Simulation summary

Task: estimate the r²SCAN on r²SCAN+rVV10 geometries result for a surface Zr atom (bonded to 8 O; 1.9 Å below the adsorbate-free surface's top heavy atom) beside intact adsorbed BF3 on hydroxylated monoclinic ZrO2(-111), with 4.5 bridging OH per nm² (coverage 0.75 per nm²) (remark: a bond of the surface opens).
Answer: Bader atomic charge q(Zr) in the electronic ground state 2.67 e and Bader charge of Zr with the core hole (hole charge included) 2.72 e